First-principles data

cubic Mo6NiGa (space group Pm-3, No. 200) by BEEF-vdW -> volume 15.0 Å³/atom
monoclinic Al6As5Se (space group C2/m, No. 12) by SOGGA -> volume 18.0 Å³/atom